PBEsol gives Ca5MgTe4S2 in C2/m (remark: doubtful) a CBM effective mass of 0.39 m₀. r2SCAN gives trigonal CNSi2Ti4 in P-3m1, trigonal a lattice parameter a of 3.010 Å and a lattice constant c of 12.79 Å.